DFT results

* Co2Pt2Cu [Imm2], (010) face, film 5.4 angstroms in thickness: DFT (PBEsol) mean density of states in a window of roughly ±0.2 eV centred on EF 1.201 states/eV per atom, spin polarisation of the electronic states near the Fermi level -54.87 %, highest spin moment of any atom 1.981 μ_B
* ordered CdTe0.25Se0.75 [P-43m]: DFT (PBEsol) mh* (harmonic average over directions) 0.121 m0, maximum phonon frequency at Γ (simulation cell) 178.4 cm^-1, mixing energy relative to CdSe and CdTe in the F-43m structure 10.55 meV atom⁻¹
* HfCrAl6 [P4/mmm], neutral Cr-on-Hf antisite, 32-atom cell: HSE06 hybrid DFT mean density of states in a window of roughly ±0.4 eV centred on EF 0.284 states/eV per atom, spin polarisation of the electronic states near the Fermi level -13.88 %, net magnetic moment of the simulation cell (spin only) 12.83 μ_B, highest spin moment of any atom 3.389 μ_B
* MgRh3B [Pm-3m], neutral B vacancy (VB), calculated in a cell of 35 atoms: HSE06 hybrid DFT mean density of states in a window of roughly ±0.4 eV centred on EF 0.623 states/eV per atom
* Mg5Bi [P-62m], (10-10) face, film 14.4 angstroms in thickness: DFT (PBEsol) surface energy γ 0.74 J/m^2
* Cd5ZnS4Te2 [P3m1], Te-site P (PTe) (site 2 of 2), 1 in every 8 substituted: r2SCAN meta-GGA (remark: doubtful: the moment doesn't fit the electron count, so bands are partly filled on this k-mesh) net magnetic moment of the simulation cell (spin only) 0.556 μ_B, highest spin moment of any atom 0.120 μ_B
* SrHOBr [P6_3mc], O-site N (NO), 1 in every 8 substituted: DFT (PBEsol) (remark: doubtful: differences from other cells or methods may come from unequal k-meshes, smearings or other settings) highest spin moment of any atom 0.278 μ_B
* Na4LiI5 [Immm]: r2SCAN+D4 volume 32.0 A^3/atom
* WGeAs [C2/m], neutral Ge vacancy (VGe), 36-atom supercell, referenced to the pure elements: BEEF-vdW (remark: doubtful: it includes the strain energy of another functional's geometry) energy of formation 2.95 eV
* Sc3Ru2Cu [P4/mmm], (110) face, film 6.8 angstroms in thickness: vdW-DF-C09 theoretical E_gap 0.00 eV
* Ti3AuC [Cmcm], neutral Ti-on-Au antisite, 30-atom cell, from the pure elements: HSE06 hybrid DFT (remark: doubtful: it includes the strain energy of another functional's geometry) energy of formation 1.92 eV
* Mn2Cl2BrI [Cm], In substituting for Mn (next to 3 Br and 3 Cl), 1 in 8: SOGGA (remark: doubtful: the moment doesn't fit the electron count, so bands are partly filled on this k-mesh) net magnetic moment of the simulation cell (spin only) 4.663 μ_B, highest spin moment of any atom 4.389 μ_B
* Nb6Mo5Rh [Immm], (001) face, film 13.5 angstroms in thickness: HSE12 workfunction 4.58 eV
* Ca3N2 [R-3c], (10-10) face, film 5.3 angstroms in thickness: HSE06 hybrid DFT theoretical E_gap 0.55 eV [observed: bulk Ca3N2 (α, anti-bixbyite, Ia-3): band gap 1.55 eV]
* K2Cr2O7 [C2/c], neutral O vacancy (VO) (site 4 of 4), calculated in a cell of 44 atoms: PBEsol+U net magnetic moment of the simulation cell (spin only) 2 μ_B, highest spin moment of any atom 2.159 μ_B
* RbAgO2 [Pmmm], F substituting for O, 1 in 16: HSE06 hybrid DFT lattice constant a 3.054 Å, unit-cell parameter b 3.862 Å, lattice parameter c 6.049 Å, mean dopant-site bond length (CN = 2) 2.201 Å, per-atom volume change ΔV/V0 0.981 %
* Ta4WCr [P4/mmm], neutral Cr vacancy, 24-atom cell, from the pure elements: r2SCAN meta-GGA energy of formation 2.18 eV
* Mg2CdZnSe4 [Cm]: HSE06 hybrid DFT min. internuclear distance 2.492 Å
* PtPd5Cu6 [Cmmm], (010) face, film 6.3 angstroms in thickness: HSE06 hybrid DFT mean density of states in a window of roughly ±0.2 eV centred on EF 0.308 states/eV per atom
* BaMnAs2O8 [C2/m]: PBEsol+U (remark: not the ground state; doubtful) CBM effective mass 1.47 m0
* Rb2PoCl6 [I4/m], (101) surface, 11.9 Å film: HSE06 hybrid DFT ionisation energy 7.46 eV
* Ba3LaTi4O12 [P4/mmm], Ba-site Hf (HfBa) (site 2 of 3), 1 in every 6 substituted: OFR2 mean density of states in a window of roughly ±0.4 eV centred on EF 0.342 states/eV per atom
* Cs2RuCl2Br4 [I4/mmm]: PBEsol+DMFT maximum PM-phase persistent d-shell moment 1.772 μ_B, maximum instantaneous local moment of a d shell 2.154 μ_B
* NbTi5O12 [C2/m]: HISS mean density of states in a window of roughly ±0.4 eV centred on EF 0.351 states/eV per atom